Cd3S2Te in No. 36; GGA-PBEsol; average distance d_avg from Te to the 4 nearest atoms: 2.801 angstrom
Ag4Mg2Ge2Te7S in P1; GGA-PBEsol; average distance d_avg from Te to the 4 nearest atoms: 2.726 angstrom